Computed values

Within PET-OMat-S (machine-learned potential), the (100) surface of La2Co2O3Se2 (I4/mmm) (4.0 Å film) (remark: not the ground state) is found to have an E_surf of 0.60 J/m2. The (11-20) surface plane of rhombohedral As3GaIn4P2 (R3m) (4.2 Å slab) was studied in PBE+D3 (remark: doubtful: it includes the strain energy of another functional's geometry), where its E_surf equals 0.52 J/m2. The (0 0 1) surface plane of cubic iridium silicide IrSi (P213) (7.1 Å slab) was studied in DFT (PBE) (remark: doubtful: it includes the strain energy of another functional's geometry), where its E_surf equals 1.27 J/m2. The (110) surface of TiNbSi4 (F222) (4.1 Å film) was studied in DFT (PBEsol), where its E_surf equals 2.32 J/m2. The (1 1 0) surface plane of cubic Li-Ru-Ga compound LiRuGa2 (Fm-3m) (8.6 Å slab) was studied in DFT (PBEsol) (remark: doubtful: it includes the strain energy of another functional's geometry), where its E_surf equals 1.16 J/m2. Within r2SCAN meta-GGA, the (10-10) surface plane of trigonal zirconium tantalum carbide Zr2TaC3 (P-3m1) (5.6 Å slab) is found to have an E_surf of 3.42 J/m2. Within r2SCAN meta-GGA, the (10-10) surface plane of rhombohedral titanium chromium carbide TiCrC2 (R-3m) (4.3 Å slab) (remark: doubtful: it includes the strain energy of another functional's geometry) is found to have an E_surf of 3.47 J/m2. Within r2SCAN+D3(BJ)-ATM, the (10-10) surface plane of trigonal aluminum gallium arsenide Al5GaAs6 (P31m) (12.1 Å slab) (remark: doubtful: it includes the strain energy of another functional's geometry) is found to have an E_surf of 0.89 J/m2.